DFT results

With r2SCAN with HSE06 band edges, we obtain for Pt on Si's site in ZrSiO4 (I41/amd) (in the growth that favours it most, with chemical potentials relative to the elements of 0 eV for Pt and -7.11 eV for Si) (remark: not checked against measurements) a formation energy E_f of the defect with charge +2 for a Fermi level at the top of the valence band of 1.41 eV, a formation energy E_f of the defect with charge +1 for a Fermi level at the top of the valence band of 2.18 eV, a formation energy E_f of the defect with charge 0 for a Fermi level at the top of the valence band of 3.99 eV, a formation energy E_f of the defect with charge -1 for a Fermi level at the top of the valence band of 7.14 eV, a formation energy E_f of the defect with charge -2 for a Fermi level at the top of the valence band of 11.11 eV and a formation energy E_f of the defect with charge -3 for a Fermi level at the top of the valence band of 15.94 eV.
With HSE06-D3(BJ)//r2SCAN+rVV10 with a ωB97M-V cluster correction, we obtain for the etch step (*Si)2(*SiH)Si(NH2) + HCl(g) → (*Si)2(*SiH)SiCl + NH3(g) (HCl replacing NH2) on (2×1)-reconstructed Si(100) surface with one NH2/H pair on every dimer and all NH2 on the same side of the row (supercell cross-section 1.18 nm²) (remark: r2SCAN+rVV10 missed its lab check on barriers; a higher saddle may lie on the way; a proton is already shared or passed in the adsorbed state; the saddle covers only a later part of the step) an Ea (from the adsorbed state) of 0.32 eV.
With r2SCAN with HSE06 band edges, we obtain for Bi on B's site in BN (F-43m) (in the growth that favours it most, with chemical potentials relative to the elements of 0 eV for Bi and -1.6 eV for B) (remark: not converged with the cell's size; the defect may not keep this charge in a larger cell; not checked against measurements) a formation energy E_f of the defect with charge -1 for a Fermi level at the top of the valence band of 23.32 eV.
With HSE06, we obtain for the (F_i + Sc_Si) complex in 4H-silicon carbide (4H polytype, charge +1, spin 1/2, on the quasi-cubic site of Si, about Cs symmetry, nucleus: Sc with 1 F at 1.88 Å, 4 C at 2.06 to 2.20 Å and 3 Si at 2.60 Å, part of the defect, 2.17 Å from the atom with the most spin) (remark: not checked against measurements) a nuclear quadrupole coupling constant of ⁴⁵Sc of -22.9 MHz and an electric field gradient asymmetry parameter of 0.65.